Simulation summary

We ran r²SCAN on an In atom (bonded to 6 O; 2.59 Å from the defect) at an O vacancy holding two H (charge +2; as one H on metal and a hydroxyl; the missing O was bonded to 2 Ga and 2 Zn; nearest metals Ga at 1.8 Å, Ga at 1.9 Å, Zn at 2.6 Å, Zn at 3.4 Å and Zn at 3.6 Å) in amorphous InGaZnO4 of low density (5.24 g/cm³) (remark: not checked against measurements; a learned potential made the glass; includes a lasting rearrangement of the glass; without the cell's charged background, about 0.2 eV higher per unit of positive charge; with the core hole its sign may differ) and found that its ΔE_B(In 1s, initial state) with respect to the pristine-film In average is 0.07 eV and its initial-state contribution to the In 1s binding energy shift, referenced to the same atom with no defect present is -0.20 eV.